DD-r2SCAN gives the N-Hf pair (N_O–Hf_Ge) in α-quartz GeO2 (No. 152) (in its lowest form at each charge) (remark: the supercell may bias an open shell's anisotropy; not checked against measurements) a lowest principal value of the elastic dipole (positive if it expands the crystal) (charge +1, Fermi level at the valence band top) of -4.4 eV, a middle principal value of the elastic dipole (positive if it expands the crystal) (charge +1, Fermi level at the valence band top) of 2.8 eV and a highest principal value of the elastic dipole (positive if it expands the crystal) (charge +1, Fermi level at the valence band top) of 10.4 eV.
LC-ωPBE-D3(BJ)/SMD//B3LYP-D4 with no outer waters gives the aqueous conversion of [Ba(C2HO4)(H2O)7]⁺ (tricapped trigonal prismatic, singlet, ligand bound by 2 carboxyl O, protonated at carboxyl O) to [Ba(C2HO4)(H2O)8]⁺ (tricapped trigonal prismatic, singlet, ligand bound by 1 carboxyl O, protonated at carboxyl O) (balanced by liquid water; ligand, in any protonation state: oxalate) (remark: not checked against measurements) a standard Gibbs energy change at 25 °C of 24.5 kJ/mol.
r2SCAN predicts that Si on C's site near the interface of SiO2 on the polar faces of 4H-SiC (model 3) (6.4 Å into the 4H-SiC from interface 1, the Si face, (0001), of 4H-SiC against SiO2, at a site bonded to 4 Si) (remark: one site in one model; the same calculation in HSE06 missed its lab check) has an effective correlation energy U (charge +1) of 0.39 eV.
HISS predicts that a P vacancy in 3C-GaP (net spin 1 μB at charge +2 and 0 μB at charge +1) (remark: one charge is never the lowest (negative U)) has a mass-weighted displacement ΔQ between the charge states (+2/+1) of 6.56 amu^½ Å and a largest displacement of an atom between the charge states (+2/+1) of 0.51 Å.